DFT results

PbBr2, sheet | DFT-HSE06 | computed max. energy gap near E_F 3.611 eV | computed energy separation between the highest filled and lowest empty states 3.611 eV
C14 TiFe2 | DFT-r2SCAN (remark: doubtful: the average over energy may be far from the value at the Fermi level itself, and can even change the other way) | D(E) averaged from about 0.4 eV below to about 0.4 eV above E_F 0.612 states/eV per atom